LaYGa<sub>2</sub>O<sub>6</sub> in Pmc2<sub>1</sub>
functional: DFT-r2SCAN
E_above_hull: 37 meV atom⁻¹
atomization energy per atom: 6.04 eV/atom
crystallographic density D<sub>x</sub>: 6.71 g/cc

PtAuAl<sub>2</sub> in P4mm
functional: DFT-r2SCAN
VLT (10 nm film): 25 %
hyperbolic window width: 0.00 eV
mean ε2 over 800–2500 nm (interband only, no Drude term): 12